Calculated properties

Q: What does r2SCAN+rVV10 give for Hf0.5Zr0.5O2:Lu (Pca2₁, 6.25% cation-site substitution, 1.56% of O sites vacant for charge balance) ((111) film at +2% biaxial strain, one quasi-random Hf15Zr15Lu2O63 cell)?
A: The mean Born charge of lutetium is 3.85 e, the mean Born charge of hafnium is 5.22 e, the mean Born charge of zirconium is 5.29 e and the mean Born charge of oxygen is -2.62 e.

Task: estimate the r2SCAN+rVV10 result for HfO2 (polar orthorhombic, No. 29) doped with Lu and Nb on 3.12% and 3.12% of the cation sites respectively (stress-free, one quasi-random Hf30LuNbO64 cell).
Answer: mean Born charge of lutetium 3.92 e, mean Born charge of hafnium 5.22 e, mean Born charge of niobium 6.16 e and mean Born charge of oxygen -2.60 e

Task: estimate the r2SCAN+rVV10 result for ZrO2 (polar orthorhombic, No. 29) doped with Lu and Ta on 3.12% and 3.12% of the cation sites respectively (stress-free, one quasi-random Zr30LuTaO64 cell).
Answer: mean Born charge of lutetium 3.95 e, mean Born charge of zirconium 5.38 e, mean Born charge of tantalum 6.31 e and mean Born charge of oxygen -2.68 e